Calculated properties

1. ordered CsRbTe1.5S1.5(011) slab [P1, #1]: r2SCAN+rVV10 surface energy σ 0.29 J/m2
2. Ca6GaN5 [P6_3/mcm, #193], temperature: 300: Boltzmann equation in PET-MAD, on a structure that the potential relaxed and DFT didn't mean lattice thermal conductivity κ_L at 300 K (BTE, machine learning potential) 3.37 W/m-K, MLIP-BTE lattice thermal conductivity κ_L in the best-conducting direction at 300 K 3.47 W/m-K, MLIP-BTE phonon thermal conductivity at 300 K, minimised over all directions 3.32 W/m-K, κ_L anisotropy (max/min) at 300 K from the phonon BTE with an ML potential 1.05, average lattice thermal conductivity without isotope scattering at 300 K from the Boltzmann transport equation with a machine-learned interatomic potential 3.43 W/m-K, average fractional linewidth Γ/ω at T = 300 K from the phonon BTE with an ML potential 3.31 %
3. Co21Ge2B6 [Fm-3m, #225]: r²SCAN crystallographic density D_x 8.59 g/cc, E_hull (compound itself excluded from the hull) 27 meV per atom, atomization energy per atom 5.08 eV atom⁻¹, density of states at the Fermi level 0.78 per eV per atom
4. Hg5Zn7S12 [I-4, #82]: r2SCANh calculated bandgap 1.83 eV